{"compound": "A15 Mo3Ge", "space_group": "Pm-3n", "measured": "density 9.7 g/cm³ (cubic)", "method": "r2SCAN", "density ρ [g/cm3]": 9.96, "ΔE vs. competing phases [meV per atom]": -86, "cohesive energy per atom [eV atom⁻¹]": 5.34, "DOS at E_F [per eV per atom]": 0.46}